Simulation summary

ErFe2Si2 (I4/mmm, No. 139) ((001) in-plane biaxial strain of +2%, no out-of-plane cell relaxation) was studied in HSE06 hybrid DFT (remark: doubtful), where its density of states within about 0.2 eV of the Fermi energy equals 0.248 states/eV per atom.

CuAu-ordered GaAlN2 (at 7.5 GPa) was studied in DFT-LDA, where its calculated bandgap energy equals 3.08 eV.

Within N12, LiZnAs (P4/nmm, No. 129) (remark: without LO-TO splitting) is found to have a highest-frequency Γ mode without LO–TO splitting of 270 1/cm.

Within mBEEF, Ge2SeS (Cm, No. 8) (remark: doubtful) is found to have an average electron effective mass of 0.32 m_e.

Within HSE06 hybrid DFT, CsRhTe2 (R-3m, No. 166) (remark: without LO-TO splitting) is found to have a highest-frequency Γ mode without LO–TO splitting of 205 1/cm.

Within r²SCAN+rVV10, 2H-WTe2 is found to have a highest zone-center phonon frequency of the computed cell of 247.0 1/cm.

ZrNH (F-43m, No. 216) was studied in HSE06 hybrid DFT, where its calculated bandgap energy equals 2.71 eV.

Within HSE12s, La3O2S (P-3m1, No. 164) is found to have an atomic volume of 19.3 Å³/atom.

Within r²SCAN+rVV10+SOC, HfTi2V6Mn3 (Immm) (-3.6% biaxial strain in the (001) plane) is found to have a calculated bandgap energy of 0.00 eV.

K2TiBr4Cl2 (I4/mmm, No. 139) was studied in mTASK (remark: doubtful), where its orientationally averaged effective hole mass (harmonic average) equals 1.246 m_e.

BaMgAsBr (P4/nmm, No. 129) was studied in DFT (PBEsol), where its calculated direct band gap equals 1.302 eV.

Within HSE06 hybrid DFT, NbW2Au3 (P4/mmm, No. 123) (remark: doubtful: it includes the strain energy of another functional's geometry) is found to have a formation energy per atom of 0.37 eV/atom.

RhPt3 (Pm-3m, No. 221) was studied in r2SCAN meta-GGA, where its density of states within about 0.2 eV of the Fermi energy equals 1.706 states/eV per atom, its avg. Fermi velocity v_F equals 3.584 10⁵ m/s, its Drude plasma energy ħω_p averaged over directions equals 8.150 eV and its ρ × λ (directional average) equals 3.745 10⁻¹⁶ Ω m².

YRu2Ga3 (P6/mmm) was studied in r2SCAN meta-GGA, where its formation energy per atom equals -0.48 eV/atom.

Within r²SCAN+D3(BJ), WVMo2S8 (P-6m2, No. 187) (constrained to the WHfMo2S8 lattice) (remark: without LO-TO splitting) is found to have a highest-frequency Γ mode without LO–TO splitting of 456 1/cm.

Mg3STe2 (Imm2, No. 44) was studied in DFT (PBEsol), where its orientationally averaged effective hole mass (harmonic average) equals 0.688 m_e, its G_Hill equals 13.44 GPa, its aggregate Young's modulus Y (VRH) equals 36.41 GPa, its VRH Poisson's ratio equals 0.355 and its longitudinal wave speed c_L in a polycrystal equals 4.189 km/s.

Zr4Ti2AgIn (Pm, No. 6) was studied in r2SCAN meta-GGA, where its formation energy per atom equals -0.11 eV/atom.

Within HSE06 hybrid DFT, Hf4CB3 (P4/mmm, No. 123) (remark: doubtful: it includes the strain energy of another functional's geometry) is found to have a formation energy per atom of -0.56 eV/atom.

Fe2AgAl3 (P4/mmm, No. 123) was studied in DFT (PBEsol), where its unit cell dimension a equals 2.859 Å, its unit-cell edge length c equals 9.485 Å, its calculated density equals 6.434 g cm⁻³, its nearest-neighbor distance averaged over all atoms equals 2.503 Å and its average distance between Fe and its 8 nearest neighbours equals 2.453 Å.

Within rev-vdW-DF2, WSSe (R3m, No. 160) (at 2 GPa) is found to have an atomic volume of 18.4 Å³/atom.

Within DFT (PBEsol), B2CTe (I-42d) is found to have an elastic modulus C44 of 173.6 GPa, a VRH Poisson's ratio of 0.177, a longitudinal wave speed c_L in a polycrystal of 7.855 km/s, a transverse elastic wave velocity in the polycrystal of 4.920 km/s and a Debye temperature from elastic constants of 718.4 K.

OsGaAl (I4mm, No. 107) was studied in HSE03, where its calculated bandgap energy equals 0.60 eV.

Within r2SCAN meta-GGA, Lu2Sn2O7 (C2/m, No. 12) is found to have an atomic volume of 15.5 Å³/atom.

Within HSE06 hybrid DFT, TiSiC2 (P-4m2, No. 115) (uniaxial strain ∥ [110]: -1.5%, transverse dimensions constant) is found to have a calculated bandgap energy of 1.60 eV.